DFT results

Experiment gives Sb2Se3 (Pnma) an electron affinity of 4.15 eV. We ran PBE+D3(BJ) on a two-dimensional crystal of antimony triselenide (Pnma) (thickness of 2 layers) and found that its electron affinity χ is 4.2 eV.
We ran DFT-PBEsol on the (11-20) surface of Ga3AlAs4 (P3m1) (4.1 Å film) and found that its electron affinity χ is 3.6 eV.
Experiment gives MgO (rocksalt, Fm-3m) an electron affinity of 0.85 eV (300 K). We ran rSCAN on h-BN-type magnesia (10-10) (film thickness 15.2 Å) and found that its electron affinity χ is 2.0 eV.
We ran DFT-PBE on the (10-10) surface of wurtzite AlP (P63mc) (16.7 Å film) and found that its electron affinity χ is 3.9 eV.
When a slab cut parallel to the (001) plane of scandium mononitride (roughly 11 Å in thickness, outermost Sc sites occupied by Al) is calculated with WC, the electron affinity χ is 5.2 eV.
When a two-dimensional crystal of BiSb3Se3Te3 (Cm) (thickness of 2 layers) is calculated with RPBE+D3 (remark: doubtful), the electron affinity χ is 4.2 eV.
We ran DFT-r2SCAN on the (11-20) surface of K2PtC2 (P-3m1) (5.1 Å film) and found that its electron affinity χ is 0.4 eV.
We ran DFT-PBEsol on the (11-20) surface of InGaAlAs3 (P3m1) (6.2 Å film) and found that its electron affinity χ is 4.8 eV.
We ran RPBE+D3 on the (110) surface of cubic KBH4 (F-43m) (11.9 Å film) and found that its electron affinity χ is 1.3 eV.
When a slab cut parallel to the (110) plane of zinc(II) selenide (roughly 8 Å in thickness, outermost Se sites occupied by Te) is calculated with DFT-PBEsol, the electron affinity χ is 3.4 eV.
We ran DFT-PBEsol on Ga2PSb (11-20) (P3m1) (film thickness 6.2 Å) and found that its electron affinity χ is 4.7 eV.
When yttrium tantalate (1 0 0) (P21) (film thickness 10.2 Å) is calculated with DFT-PBEsol, the electron affinity χ is 3.8 eV.
When gallium niobate (1 0 0) (C2/m) (film thickness 17.9 Å) is calculated with RPBE, the electron affinity χ is 4.2 eV.
We ran HSE06@PBE on the (0001) surface of LuOF (R-3m) (6.2 Å film) and found that its electron affinity χ is 1.8 eV.
When rocksalt magnesium sulphide (0 0 1) (film thickness 10.4 Å) is calculated with HSE06@PBE, the electron affinity χ is 2.2 eV.
When a neutral As antisite on the Ge site (site 1 of 2) in a sheet of GeAsSe (supercell of 24 atoms) is calculated with DFT-PBEsol, the electron affinity χ is 4.3 eV.
When beta-TaNO (0 0 1) (P21/c) (film thickness 5.2 Å) is calculated with PBE0@PBE, the electron affinity χ is 3.7 eV.
When R8 silicon (10-11) (R-3) (hydrogen-terminated film, 15.0 Å thick) is calculated with WC, the electron affinity χ is 4.0 eV.
We ran DFT (LDA) on YScAlN3 (11-20) (P3m1) (film thickness 7.9 Å) and found that its electron affinity χ is 2.8 eV.
When a sheet of BiSbSeTe2 (C2/m) (1 layer) is calculated with HSE06@PBE, the electron affinity χ is 4.1 eV.
When a two-dimensional crystal of 2H-tungsten telluride (P63/mmc) (thickness of 4 layers) is calculated with rev-vdW-DF2, the electron affinity χ is 4.0 eV.
We ran optB88-vdW on a two-dimensional crystal of o-silicon phosphide (number of layers: 1) and found that its electron affinity χ is 4.1 eV.
In experiments on HfO2 (phase not stated), the electron affinity is 2.7 eV. When anatase hafnia (0 0 1) (film thickness 7.8 Å) is calculated with DFT-PBE, the electron affinity χ is 2.1 eV.
When the (110) surface of zinc-blende SiGe (F-43m) (9.8 Å film, hydrogen-capped) is calculated with DFT-r2SCAN, the electron affinity χ is 3.3 eV.
As measured, ZrO2 (phase not stated) has an electron affinity of 2.4 eV. When zirconium dioxide (1 0 0) (Pca21) (film thickness 10.6 Å) is calculated with HSE06@PBE, the electron affinity χ is 2.7 eV.
We ran HSE06@PBE on a two-dimensional crystal of WSeTe (P-3m1) (number of layers: 1) (remark: doubtful) and found that its electron affinity χ is 2.8 eV.
We ran DFT-PBEsol on the (001) surface of Ga2Al2GeO8 (C2/m) (7.6 Å film) and found that its electron affinity χ is 5.4 eV.
When lithia (1 1 1) (Fm-3m) (film thickness 10.6 Å) is calculated with DFT-r2SCAN, the electron affinity χ is 0.7 eV.
When Ta2O5 (phase not stated) is measured, the electron affinity is 3.3 eV. When tantala (0 1 0) (Cmmm) (film thickness 6.5 Å) is calculated with RPBE, the electron affinity χ is 3.4 eV.
We ran DFT-PBE on CsRbGeF6 (1 1 0) (F-43m) (film thickness 12.7 Å) and found that its electron affinity χ is 2.3 eV.
We ran DFT-HSE06 on Ge2STe (0 1 0) (Cm) (film thickness 8.1 Å) and found that its electron affinity χ is 3.9 eV.
We ran HSE06@PBE on a two-dimensional crystal of MoSeTe (R3m) (thickness of 2 layers) (remark: doubtful) and found that its electron affinity χ is 3.1 eV.